Calculated properties

| compound | space group | functional | mass density [g/cm^3] | energy relative to the most stable decomposition products [meV/atom] | N(EF) [per eV per atom] | experiment |
|---|---|---|---|---|---|---|
| 6H-BaFeO₃ | P6₃/mmc | r2SCAN+U | 6.24 | 21 | 0.21 | BaFeO3 (perovskite type): density 6.303 g/cm³ (X-ray cell volume) |